DFT results

With LDA, we obtain for CoPdAg2In (space group P3m1) a magnetic moment of 0.36 μB per atom.

With WC, we obtain for Heusler VRu₂Si (at 10 GPa) (remark: not the ground state) a magnetic moment of 0.20 μB per atom.

Calculations on Li₂CrOBr₅ (space group Cm) with vdW-DF-cx yield a magnetic moment of 0.11 μB per atom.

With PBEsol+SOC, we obtain for ScFeCo₂C (space group P4/mmm) a magnetic moment of 0.20 μB per atom.

With HSE06, we obtain for Mo₂TiTe₆ (space group R-3) (on the lattice of Hf2TiTe6) a magnetic moment of 0.50 μB per atom.

Calculations on Fe₂PtPd (space group P4/mmm) with PBEsol yield a magnetic moment of 1.63 μB per atom.

Calculations on MnHfF₆ (space group Fm-3m) with TPSS yield a magnetic moment of 0.62 μB per atom.

With mTASK, we obtain for TlFeB₂O₆ (space group R-3) (remark: not the ground state) a magnetic moment of 0.50 μB per atom.